Computed values

Crystal & Symmetry & System & Functional & Remark & Result \\
\hline
PH3 adsorbed on AlN(0001), with OH on three in four of the top Al atoms and H2O on the rest & - & coverage 1.00 per nm², intact & r2SCAN+rVV10 & not checked against measurements; the slab has an unscreened polarization field; the surface is metastable, as it has a lower form & adsorbate binding energy E$_{b}$ (more negative = stronger binding) -0.24 eV \\
polar orthorhombic (Pca21) ZrO2 with Ba on 6.25% of the cation sites and W on 6.25% of the cation sites & - & stress-free, one quasi-random Zr28Ba2W2O64 cell, uniform polarization reversal through the tetragonal structure & DFT-LDA & not checked against measurements; the tetragonal structure is distorted & energy difference between the reversed and initial states at fixed dopant positions -14.6 meV per formula unit; c-axis spontaneous polarization, half the polarization change on switching 50.8 μC cm⁻² \\
hydroxylated anatase TiO2(001), with 4.7 terminal OH per nm² & - & C atom (bonded to H, C and N; 2.3 Å above the adsorbate-free surface's top heavy atom) of intact adsorbed imidazole, coverage 0.78 per nm² & HSE06 ΔSCF on r2SCAN+rVV10 geometries & the real surface's full reconstruction is left out & C 1s core-level binding energy (CLBE, from the surface's pre-adsorption vacuum level, aligned to one measured peak) 291.63 eV \\
2H-phase WSe$_{2}$ (P63/mmc) with 6.25% substitution of Sb for Se (dopant density 2.0×10²¹ cm⁻³) & - & bulk layered crystal, periodic neutral dopants, undoped r2SCAN+rVV10 lattice, site symmetry 3m & r2SCAN+rVV10 & not checked against measurements & average Sb nearest-neighbor distance 2.754 Å; Sb off-centering distance 0.28 Å; M$_{tot}$ per dopant 0.45 Bohr magnetons; average nearest-neighbor distance of the replaced atom in the undoped crystal 2.533 Å \\
a-BN (sp²) & - & reaction B-N + H2S → B-SH + H-N of one molecule with one B-N bond, in the pre-reaction complex at one representative 1.51 Å B–N bond, attacked B coordinated by 3 N, leaving N by 3 B at 102° and 125° to that bond & r2SCAN+rVV10 & the glass is a bond-switching model & internuclear distance r between the attacked boron and the leaving nitrogen 1.51 Å; distance between the attacked B and the S of the molecule 3.63 Å; r(S_mol···H_transferred) 1.35 Å; distance d(N–H) between the leaving and transferred atoms 4.83 Å \\
ordered Hf$_{0.5}$Zr$_{0.5}$O$_{2}$ & Pc & substitutional nitrogen impurity at the oxygen site paired with a substitutional gallium impurity at the hafnium site, polar orthorhombic phase, Hf and Zr in alternate (001) planes, charge +1, spin 1/2, on the O site with 2 Hf and 1 Zr at a mean 2.11 Å, about C1 symmetry, nucleus: O with 1 N at 1.38 Å, 1 Hf at 2.14 Å and 1 Zr at 2.31 Å, 1.38 Å from the atom with the most spin & PBEsol on HSE06 geometries & - & isotropic ¹⁷O HFCC -3.33 MHz; electron–nuclear dipolar coupling constant T for ¹⁷O (A∥ = A$_{iso}$ + 2T) -23.9 MHz; oxygen-17 quadrupole coupling constant (QCC) -11.0 MHz; net unpaired spin inside the atomic Voronoi polyhedron 0.139 electrons \\
an O vacancy near the interface of SiO2 on Si(001) & - & 1.1 Å into the amorphous SiO2 from interface 1 & r2SCAN meta-GGA & one site in one model; shallow levels aren't counted & stable defect charge state q from VBM to CBM of Si 0.00 e \\
elementary step (CH$_{3}$)$_{3}$CNH$_{2}$* → (CH$_{3}$)$_{3}$CNH* + H* on CH$_{2}$CHCH$_{2}$-covered Mo(110) with 2.7 preadsorbed CH$_{2}$CHCH$_{2}$ per nm² & - & A = 1.12 nm² & r2SCAN+rVV10//rev-vdW-DF2 & the same calculation in rev-vdW-DF2 missed its lab check on clean surfaces' barriers; the barrier may be too high, as the path starts above the reactants' lowest state; any barrier to entering the layer is left out & transition-state level on the energy profile, with the gas-phase reactant as zero -0.08 eV \\